Compound, Space group, Method, Result, experiment
UNiB4, I4/mmm, r2SCAN, volumetric mass density 9.44 g/cm^3; energy relative to competing phases -24 meV/atom; atomisation energy per atom 6.34 eV atom⁻¹; density of states at the Fermi level 0.49 per eV per atom, -
Sr2Ti2O5Cl2, I4/mmm, r2SCAN+rVV10, volumetric mass density 3.91 g/cm^3; energy relative to competing phases 83 meV/atom; atomisation energy per atom 6.01 eV atom⁻¹, -
YNi3Sn2, #189, r2SCAN, volumetric mass density 8.05 g/cm^3; energy relative to competing phases 8 meV/atom; atomisation energy per atom 4.51 eV atom⁻¹; density of states at the Fermi level 0.61 per eV per atom, -
MgZn2-type ScOs2, -, r2SCAN, volumetric mass density 14.26 g/cm^3; energy relative to competing phases -181 meV/atom; atomisation energy per atom 7.18 eV atom⁻¹; density of states at the Fermi level 0.88 per eV per atom, -
Sc6Sn2O, Fm-3m, r2SCAN+rVV10, volumetric mass density 4.89 g/cm^3; energy relative to competing phases 42 meV/atom; atomisation energy per atom 5.05 eV atom⁻¹; density of states at the Fermi level 0.52 per eV per atom, -
Cu2InAlTeS3, #1, r2SCAN, volumetric mass density 4.71 g/cm^3; energy relative to competing phases 75 meV/atom; atomisation energy per atom 3.77 eV atom⁻¹, -
Ni3Se8, #148, OFR2, volumetric mass density 6.60 g/cm^3; density of states at the Fermi level 0.54 per eV per atom, -
Hf3TiN2, Pm, r2SCAN, volumetric mass density 11.60 g/cm^3; energy relative to competing phases 34 meV/atom; atomisation energy per atom 6.91 eV atom⁻¹; density of states at the Fermi level 0.41 per eV per atom, -
Sc2PtSi, #38, r2SCAN, volumetric mass density 6.99 g/cm^3; energy relative to competing phases 12 meV/atom; atomisation energy per atom 5.69 eV atom⁻¹; density of states at the Fermi level 0.45 per eV per atom, -
Ba3FeNb2O9, #164, r2SCAN, volumetric mass density 6.44 g/cm^3; energy relative to competing phases -6 meV/atom; atomisation energy per atom 6.27 eV atom⁻¹, -
Y6UO12, #148, r2SCAN, volumetric mass density 5.98 g/cm^3; energy relative to competing phases -24 meV/atom; atomisation energy per atom 7.22 eV atom⁻¹, -
MgAg3In3, R-3, r2SCAN, volumetric mass density 7.40 g/cm^3; energy relative to competing phases 26 meV/atom; atomisation energy per atom 2.59 eV atom⁻¹; density of states at the Fermi level 0.24 per eV per atom, -
TlAlI4, #14, r2SCAN+rVV10, volumetric mass density 4.95 g/cm^3; energy relative to competing phases -53 meV/atom; atomisation energy per atom 2.77 eV atom⁻¹, -
Y2Ni2In, #65, PBEsol, volumetric mass density 6.91 g/cm^3; energy relative to competing phases -29 meV/atom; density of states at the Fermi level 0.56 per eV per atom, -
Cu2ZnSiTe4, #82, r2SCAN+rVV10, volumetric mass density 5.79 g/cm^3; energy relative to competing phases 8 meV/atom; atomisation energy per atom 3.29 eV atom⁻¹, Cu2ZnSiTe4 (tetragonal): density 5.795 g/cm³ (from X-ray cell)
Hf3C2N, #164, r2SCAN, volumetric mass density 13.00 g/cm^3; energy relative to competing phases 7 meV/atom; atomisation energy per atom 7.99 eV atom⁻¹; density of states at the Fermi level 0.15 per eV per atom, -